First-principles data

derived from G0W0 with the Bethe-Salpeter equation (from r2SCAN) predicts that niobium oxyphosphate (C2) has a calculated absolute difference between the optical band gap and 3.9 eV of 0.41 eV.